First-principles data

Calculations on BaSeF (space group C2/m, no. 12) with r2SCAN yield a mass per unit volume of 5.18 g/cm3, a decomposition energy (negative if stable) of 56 meV per atom, a cohesive energy of 4.66 eV/atom and a DOS(E_F) of 0.06 per eV per atom.

With r2SCAN+U, we obtain for NiKO2 (space group C2/m, no. 12) a mass per unit volume of 3.14 g/cm3 and a decomposition energy (negative if stable) of 14 meV per atom.

With r2SCAN, we obtain for Cr5PoTe4 (space group I4/m, no. 87) a mass per unit volume of 6.76 g/cm3, a decomposition energy (negative if stable) of 54 meV per atom, a cohesive energy of 3.17 eV/atom and a DOS(E_F) of 0.36 per eV per atom.

Calculations on PbZnCs2 (space group P63/mmc, no. 194) with HSE06 yield a mass per unit volume of 3.77 g/cm3 and a decomposition energy (negative if stable) of 87 meV per atom.

Calculations on LiV2O4 (space group Fd-3m) with SCAN yield a mass per unit volume of 4.16 g/cm3 and a DOS(E_F) of 0.12 per eV per atom.

With r2SCAN, we obtain for GaCo4Fe3 (space group R-3m, no. 166) a mass per unit volume of 8.57 g/cm3, a decomposition energy (negative if stable) of -3 meV per atom, a cohesive energy of 4.71 eV/atom and a DOS(E_F) of 0.15 per eV per atom.

Calculations on WAl2C2 (space group P63/mmc) (no spin) with HSE06 yield a mass per unit volume of 7.82 g/cm3.

With r2SCAN+rVV10, we obtain for CH (space group C2/c, no. 15) (without spin polarization) a mass per unit volume of 1.19 g/cm3, a cohesive energy of 4.99 eV/atom and a DOS(E_F) of 0.029 per eV per atom.

Calculations on Bi3Ba (space group C2/m, no. 12) with r2SCAN+rVV10 yield a mass per unit volume of 8.52 g/cm3, a decomposition energy (negative if stable) of 20 meV per atom, a cohesive energy of 3.06 eV/atom and a DOS(E_F) of 0.22 per eV per atom.

With r2SCAN, we obtain for BiAl5Ga4Sb6As2 (space group P1, no. 1) a mass per unit volume of 4.97 g/cm3, a decomposition energy (negative if stable) of 36 meV per atom and a cohesive energy of 3.20 eV/atom.

With r2SCAN, we obtain for Ta3W2B12 (space group R-3m) a mass per unit volume of 11.50 g/cm3, a decomposition energy (negative if stable) of 118 meV per atom, a cohesive energy of 7.16 eV/atom and a DOS(E_F) of 0.26 per eV per atom.

Calculations on tiemannite (mercury selenide) with vdW-DF3-opt2 yield a mass per unit volume of 7.80 g/cm3, a decomposition energy (negative if stable) of 19 meV per atom and a DOS(E_F) of 0.02 per eV per atom. In experiments on it, the density is 8.24 g/cm³ (zincblende).

Calculations on TaTiBaRbO6 (space group Cmc21, no. 36) with r2SCAN yield a mass per unit volume of 6.65 g/cm3, a decomposition energy (negative if stable) of 23 meV per atom and a cohesive energy of 6.37 eV/atom.

With r2SCAN, we obtain for Ni4AgO5 (space group C2/m, no. 12) a mass per unit volume of 7.26 g/cm3, a decomposition energy (negative if stable) of 124 meV per atom, a cohesive energy of 4.47 eV/atom and a DOS(E_F) of 0.14 per eV per atom.

Calculations on Ba5C24F8 (space group P-3, no. 147) with r2SCAN yield a mass per unit volume of 3.79 g/cm3, a decomposition energy (negative if stable) of 22 meV per atom, a cohesive energy of 6.77 eV/atom and a DOS(E_F) of 0.06 per eV per atom.

With r2SCAN, we obtain for HgMg2 (space group R-3m, no. 166) a mass per unit volume of 6.22 g/cm3, a decomposition energy (negative if stable) of 123 meV per atom, a cohesive energy of 1.40 eV/atom and a DOS(E_F) of 0.33 per eV per atom.

Calculations on Na2VO3 (space group Cmc21) with r2SCAN+U yield a mass per unit volume of 2.92 g/cm3.

Calculations on Pa3Tc2RhSn3 (space group C2/m) with r2SCAN yield a mass per unit volume of 11.04 g/cm3, a decomposition energy (negative if stable) of 44 meV per atom, a cohesive energy of 5.70 eV/atom and a DOS(E_F) of 0.85 per eV per atom.

With r2SCAN+rVV10, we obtain for Mo3HgTe2Se4 (space group P-6m2, no. 187) a mass per unit volume of 7.66 g/cm3, a decomposition energy (negative if stable) of 32 meV per atom and a cohesive energy of 3.94 eV/atom.

With r2SCAN, we obtain for ScRh4Zn3 (space group R-3m) a mass per unit volume of 9.66 g/cm3, a decomposition energy (negative if stable) of 5 meV per atom, a cohesive energy of 4.40 eV/atom and a DOS(E_F) of 0.44 per eV per atom.

With r2SCAN, we obtain for SnMg2GeP4 (space group I-4, no. 82) a mass per unit volume of 3.21 g/cm3, a decomposition energy (negative if stable) of 7 meV per atom and a cohesive energy of 3.42 eV/atom.

With r2SCAN, we obtain for YSnRuO6 (space group Pna21) a mass per unit volume of 6.20 g/cm3, a decomposition energy (negative if stable) of 20 meV per atom and a cohesive energy of 5.55 eV/atom.

With r2SCAN, we obtain for ZnB2O4 (zinc metaborate) (space group I-4, no. 82) a mass per unit volume of 4.32 g/cm3, a decomposition energy (negative if stable) of 38 meV per atom and a cohesive energy of 5.92 eV/atom. Experimentally, ZnB2O4 (phase not stated) has a density of 4.2 g/cm³ (single crystal).

Calculations on PbSb4Te4 (space group P-3m1, no. 164) with r2SCAN yield a mass per unit volume of 6.63 g/cm3, a cohesive energy of 2.62 eV/atom and a DOS(E_F) of 0.019 per eV per atom.